Calculated properties

optB88-vdW run on orthorhombic YMgAl in Imma finished: average DOS within approximately ±0.2 eV of the Fermi level = 0.805 states/eV per atom
hybrid DFT (HSE06) run on hexagonal V2NAs in P6_3/mmc finished: formation energy per atom = -0.8 eV/atom